[PBEsol] TiPtAl [P63/mmc], +1.2% uniaxial strain along [11-20]: volume = 15.1 Å³ per atom
[r2SCAN] GaHg₃Sr [#107], -1.5% axial strain in the [100] direction: lowest optical-branch frequency at the BZ center (negative for an imaginary mode) = 24.56 1/cm
[PBEsol] Ge₅Si [#119]: lowest optical-branch frequency at the BZ center (negative for an imaginary mode) = 72.25 1/cm, lattice thermal conductivity at 300 K, averaged over x, y and z = 37.36 W/m-K, κ_L (⊥ c, 300 K) = 40.44 W/m-K, average κ_L at 300 K (isotopically pure) = 41.55 W/m-K
[PET-OMat-S (machine-learned potential)] CuZn₂ [#129]: volume = 13.7 Å³ per atom